Computed values

| Formula | Space group | Functional | Average volume per atom [Å³ per atom] |
|---|---|---|---|
| PaBr11 | P-1 | r2SCAN+rVV10 | 35 |